Simulation summary

Crystal  Symmetry  Method  Result
Ni5Cu  P4/mmm, No. 123  r2SCAN  C_abs/V of a small sphere in water (400–700 nm) 15 μm²/μm³; C_abs/V of a small sphere in water (700–1350 nm) 3.5 μm²/μm³
FeCoGa2  I4/mmm  r2SCAN  highest spin moment in any atom-centred sphere 2.28 μ_B